We ran HSE06 on BiS2Sc3Se4 (P2_1/m, monoclinic) (remark: doubtful: it includes the strain energy of another functional's geometry) and found that its excess enthalpy over a mechanical mixture of P21/m Sc3BiS6 and P21/m Sc3BiSe6 is 9.269 meV per atom.
We ran r2SCANh on Sc6Bi2Se11S (Pm) (remark: doubtful: it includes the strain energy of another functional's geometry) and found that its excess enthalpy over a mechanical mixture of P21/m Sc3BiS6 and P21/m Sc3BiSe6 is -3.351 meV per atom.